r2SCAN+U+rVV10 gives NiCa₂O₃Cl in No. 129 a bulk modulus K of 71 GPa. DFT-HSE06 gives Ru₃FeBa₁₂O₂₈ in No. 1 a theoretical electronic band gap of 0.33 eV. r2SCAN+U gives NiCu₂SiO₅ in No. 12 a theoretical direct gap Eg^dir of 1.99 eV. r2SCAN+rVV10 gives RuCaB in No. 129 a ρ of 4.00 g cm⁻³, an energy relative to competing phases of 0 meV per atom, a crystal binding energy relative to isolated atoms of 5.39 eV atom⁻¹ and a DOS at the Fermi level of 0.55 per eV per atom. DFT-r2SCAN gives TaP2 in C2/m a bulk modulus K of 172 GPa. r2SCAN+rVV10 gives Bi₃Sc₄Te in No. 194 a bulk modulus K of 67 GPa. r2SCAN+rVV10 predicts that Ca₄S₃ in No. 166 has a net magnetic moment μ of 0.00 μB per atom. DFT-r2SCAN gives RuEuPrH₆ in No. 216 (remark: 4f moments left out; the magnetic order is undecided) a highest magnetic moment on any atom of 6.73 Bohr magnetons, a magnetisation μ0M of 0.85 T, an abs((N_↑ − N_↓)/(N_↑ + N_↓)) at EF of 30 % and an E(lowest non-FM order) − E(FM) of 7 meV per magnetic atom.